Calculated properties

Calculations on Pb2ZrTiO6 (space group P4mm) (+2.4% biaxial strain in the (001) plane) with DFT (PBEsol) yield a strain normal to the (001) plane of -2.985 %.
Calculations on chalcopyrite CdSiAs2 (+1.5% biaxial strain in the (001) plane) with DFT (PBE) yield a strain normal to the (001) plane of -1.865 %.
With DFT (PBEsol), we obtain for ordered Zr0.75Hf0.25O2 (space group P-4m2) (+1.5% biaxial strain in the (001) plane) a strain normal to the (001) plane of -0.580 %.
Calculations on BaFe2PbO6 (space group P4/mmm) (-0.8% biaxial strain in the (001) plane) with DFT (PBEsol) yield a strain normal to the (001) plane of 0.740 %.
Calculations on Fe2Co2PtNi (space group P4mm) (+1.2% biaxial strain in the (001) plane) with DFT (PBE) yield a strain normal to the (001) plane of -1.663 %.
With DFT (PBE), we obtain for ordered Hf0.75Ti0.25N (space group I4/mmm) (+2.4% biaxial strain in the (001) plane) a strain normal to the (001) plane of -0.928 %.
With DFT (r2SCAN), we obtain for paraelectric SrBi2Ta2O9 (space group I4/mmm) (-2% biaxial strain in the (001) plane) a strain normal to the (001) plane of 2.139 %.
With DFT (PBEsol), we obtain for InSc2AlN4 (space group P-4m2) (+0.75% biaxial strain in the (001) plane) a strain normal to the (001) plane of -1.262 %.
With DFT (PBEsol), we obtain for ZrSi3O8 (space group P-4m2) (-1.5% biaxial strain in the (001) plane) a strain normal to the (001) plane of 2.042 %.
With DFT (PBEsol), we obtain for D023 ZrAl3 (-2% biaxial strain in the (001) plane) a strain normal to the (001) plane of 0.852 %.
With DFT (PBEsol), we obtain for HfTa2Nb2N5 (space group I4mm) (-1.6% biaxial strain in the (001) plane) a strain normal to the (001) plane of 0.728 %.
With DFT (PBE), we obtain for Sr2TiSnO6 (space group I4/m) (+2.4% biaxial strain in the (001) plane) a strain normal to the (001) plane of -1.554 %.
With DFT (PBEsol), we obtain for WCu (space group P4/mmm) (-1% biaxial strain in the (001) plane) a strain normal to the (001) plane of 1.454 %.
With DFT (r2SCAN), we obtain for Ca2LaCP (space group P4mm) (-1.5% biaxial strain in the (001) plane) a strain normal to the (001) plane of 1.589 %.
Calculations on SrVBi2 (space group I4/mmm) (-1.5% biaxial strain in the (001) plane) with DFT (PBEsol) yield a strain normal to the (001) plane of 1.686 %.
With DFT (PBEsol), we obtain for MnFePd3Ni3 (space group P-4m2) (+1% biaxial strain in the (001) plane) a strain normal to the (001) plane of -1.156 %.